compound	symmetry	case	theory	remark	result
AlCl3 on Si(100)-(2×1) where every dimer carries one NH2 on one atom and one H on the other, the NH2 always on the same side of the row	-	coverage 0.85 per nm², intact	r²SCAN+rVV10	not checked against measurements; counts from the monomer, though the vapour can be largely dimers	adsorption energy (negative if bound) -2.11 eV
4H-SiC	P63mc	Au on Si's site, on the 2b site with 4 C neighbours at a mean 1.89 Å	HSE	spin-orbit coupling matters here, and is left out; less sure for a partly filled d or f shell; a charge may not be stable; the host's gap may be too narrow	transition level above valence band (+2/+1) 0.03 eV; transition level below conduction band (+2/+1) 3.10 eV
alpha-Al$_2$O$_3$	No. 167	Hf substituting for Al, M$_{tot}$ = 0 μ_B at q = +1, M$_{tot}$ = 1 μ_B at q = 0	HISS	such values missed their lab check	vertical emission energy if radiative (electron capture at charge +1) 0.85 eV; vertical photoionization energy (electron release from charge 0) 3.16 eV; vertical emission energy if radiative (hole capture at charge 0) 6.28 eV; vertical photoionization energy (hole release from charge +1) 8.60 eV
clean W(110) surface	-	Mo(CO)6 adsorbed on a full inhibitor layer of CF3COOH (bound by CF3COOH → C2OF3* + O* + ½ H2; 3.4 per nm²), lateral cell area: 1.48 nm²	rev-vdW-DF2//r²SCAN+rVV10	not checked against measurements	molecular adsorption energy (negative if bound) 0.05 eV
cubic BAs	F-43m	Sb on B's site, charge +2, atom: B with 4 As at 2.05 to 2.08 Å, 3.5 Å from the defect	PBEsol ΔSCF on r²SCAN geometries	such values missed their lab check, which had only other elements	core-level B 1s binding-energy shift (relative to the perfect crystal) 0.84 eV
gas-phase reaction ZnH(OEt) → Zn + EtOH	-	-	PBE0-D3(BJ)	-	magnitude of the transition state's imaginary frequency 1093 cm-1; Zn-H distance in the transition state (breaking bond) 1.613 Å; Zn-O distance in the transition state (breaking bond) 1.932 Å; O-H distance in the transition state (forming bond) 1.667 Å
model SiOCH: methylated a-SiO$_2$, 2.8 Si-CH$_3$ nm⁻², 1.4 OH nm⁻²	-	reaction O-H* + Mo(NMe2)4 → O-Mo(NMe2)3* + HNMe2 (Mo(NMe2)4 = tetrakis(dimethylamido)molybdenum), 1.45 nm² supercell, gas pressure 10 Pa	transition-state theory on HSE06-D3(BJ)//r²SCAN+rVV10	r2SCAN+rVV10 missed its lab check on sticking probabilities; its electronic state is in doubt; one patch of a glass that a learned potential made; the slab may have a lower form	log10 of the net rate per site in s⁻¹, ignoring competing reactions (150 °C) 4.2; log10 of the net rate per site in s⁻¹, ignoring competing reactions (250 °C) 4.1; log10 of the net rate per site in s⁻¹, ignoring competing reactions (350 °C) 4.0; log10 of the net rate per site in s⁻¹, ignoring competing reactions (450 °C) 3.5
H-terminated Si$_{0.5}$Ge$_{0.5}$(100)-(2×1) with one H per dimer atom	-	etch step (*GeH)(*Si)2SiF + HF(g) + H2O(g) → (*Si)2SiF2 + *GeH2 + H2O(g) (HF breaking the Si-Ge dimer bond, with H2O as the proton's relay), Si site, nearest neighbors before the step: F 1.62 Å, Si 2.35 Å, Si 2.36 Å, Ge 2.46 Å, bond broken: 2.46 Å, cell area: 1.22 nm²	HSE06-D3(BJ)//r²SCAN+rVV10	not checked against measurements; one random arrangement of the alloy	co-adsorption energy of both molecules before reaction (negative if bound) -0.77 eV; reaction energy (from the separated reactants to the separated products) -1.33 eV; reaction energy (from the separated reactants to the adsorbed products, before desorption) -1.53 eV; desorption energy of the gaseous product 0.19 eV